Crystal, Symmetry, Case, Theory, Result
MoAl2Cu, P4/mmm, -, PBEsol, bulk modulus 157 GPa
Ta2Nb3WC4, Pm, -, PBEsol, bulk modulus 284 GPa
InGa5P4As2, P1, -, HSE06, volume 22.0 A^3/atom
RuCo₂Ga, "Fm3̄m, no. 225", -, r2SCAN, E_f -0.09 eV atom⁻¹
Hf2S, P63/mmc, +0.75% biaxial strain in the (0001) plane, MACE-MPA-0 (machine-learned potential), volume 19.8 A^3/atom
NbSe₂Cl₂, "C2/m, no. 12", -, HSE06+D3, calculated energy gap 1.72 eV
LaZn2Sb, P4/mmm, -, MACE-MPA-0 (machine-learned potential), polycrystalline shear modulus in the Voigt-Reuss-Hill approximation 25.33 GPa; VRH Young's modulus 64.75 GPa; single-crystal elastic constant C11 90.26 GPa; single-crystal elastic constant C12 56.49 GPa; single-crystal elastic constant C13 28.40 GPa; single-crystal elastic constant C33 56.51 GPa
Ga₇As₂Sb₅, "R3m, no. 160", -, PET-OMAD-S+D3(BJ) (machine-learned potential), polycrystalline shear modulus in the Voigt-Reuss-Hill approximation 28.82 GPa; VRH Young's modulus 73.69 GPa; single-crystal elastic constant C11 98.76 GPa; single-crystal elastic constant C12 35.33 GPa; single-crystal elastic constant C13 29.83 GPa; single-crystal elastic constant C33 111.3 GPa